Simulation summary

Nb5Si3 in I4/mcm | r²SCAN | net moment 0.0 μB/atom
Ag₂Cl₇Sc in #12 | r2SCAN+rVV10 | net moment 0.0 μB/atom